compound  symmetry  theory  result
ordered Hf0.5Ti1.5N  Amm2, no. 38  DFT (r2SCAN)  density 7.42 g/cm³; energy above competing phases 30 meV/atom; cohesive energy 6.40 eV/atom; states at Fermi level 0.45 per eV per atom
brownmillerite Al2Ca2O5  -  DD-RSH-CAM  calculated band gap 7.07 eV